Computed values

Hf₆W₂C₇ (No. 164) by r2SCAN meta-GGA → calculated VBM–CBM gap 0.00 eV